orthorhombic Ti6W5Al in No. 71; vdW-DF2; density of states within about 0.4 eV of the Fermi level 1.136 states/eV per atom
trigonal Co6PtGe4 in No. 156; TASK; density of states within about 0.4 eV of the Fermi level 0.806 states/eV per atom; spin polarisation near the Fermi level -55.56 %; largest spin moment on one atom 1.994 μB
Ti2Se3Te in P-6m2, +2.4% uniaxial strain along [0001]; HSE06+D3(BJ); density of states within about 0.4 eV of the Fermi level 0.282 states/eV per atom
trigonal TaW3S3Se5 in No. 156; r²SCAN+rVV10; density of states within about 0.4 eV of the Fermi level 0.194 states/eV per atom
CV2 in Pbcn; r²SCAN+rVV10; density of states within about 0.4 eV of the Fermi level 0.584 states/eV per atom
monoclinic Nb8Co4SnSb3 in No. 8, -1.2% equibiaxial strain in (100); r²SCAN+SOC; density of states within about 0.4 eV of the Fermi level 0.760 states/eV per atom
trigonal NaCuCoTeSe in No. 156, in the NaCuMnTeSe lattice; SOGGA; density of states within about 0.4 eV of the Fermi level 0.870 states/eV per atom; spin polarisation near the Fermi level -50.02 %; largest spin moment on one atom 2.029 μB
hexagonal Ta2IrAl3 in No. 194, at 4 GPa; r²SCAN-L; density of states within about 0.4 eV of the Fermi level 0.515 states/eV per atom
monoclinic In8AlGaP6Bi4 in No. 5, in the In8AlGaP6Sb4 lattice; r²SCAN; density of states within about 0.4 eV of the Fermi level 0.059 states/eV per atom
Mn2FePd9 in P-3m1, on the lattice of Mn2FeNi9; HSE; density of states within about 0.4 eV of the Fermi level 0.354 states/eV per atom; spin polarisation near the Fermi level -43.11 %; largest spin moment on one atom 4.052 μB
Co3Ni8 in C2/m; optB88-vdW; density of states within about 0.4 eV of the Fermi level 1.292 states/eV per atom; spin polarisation near the Fermi level -65.84 %; largest spin moment on one atom 1.653 μB
monoclinic La2AsSe in No. 15; LDA; density of states within about 0.4 eV of the Fermi level 0.447 states/eV per atom